Calculations on the point defect Sn_In in bixbyite indium(III) oxide [Ia-3, No. 206] (charge +1, on the In site with 6 O at 2.18 Å, atom: In with 6 O at 2.12 to 2.27 Å, 3.4 Å from the defect) with DFT-r2SCAN yield a ground-state partial charge on indium from Bader analysis of 1.93 e and a Δq_Bader(In) relative to the pristine bulk of 0.00 e. Calculations on the point defect Sn_In in ZB indium(III) phosphide (charge +1, atom: In with 4 P at 2.55 to 2.60 Å, 4.2 Å from the defect) with DFT-r2SCAN yield a ground-state partial charge on indium from Bader analysis of 0.82 e and a Δq_Bader(In) relative to the pristine bulk of 0.00 e. Calculations on an In atom (bonded to 2 C and N, and to O of the surface) of intact adsorbed (3-dimethylaminopropyl)dimethylindium on bare amorphous InGaZnO4 (coverage 0.86 per nm²) with r²SCAN on r²SCAN+rVV10 geometries (remark: one small patch, and a learned potential made the glass; partly dissociated, with a bond stretched by over 18%; at best metastable, as a reacted form is lower) yield a Bader effective charge of indium in the ground state of 1.40 e, a final-state partial charge on In from Bader analysis, including the charge of the core hole of 1.77 e and a screening electrons gained by the adsorbate with the core hole (Bader count, which overstates charge transfer) of 0.17.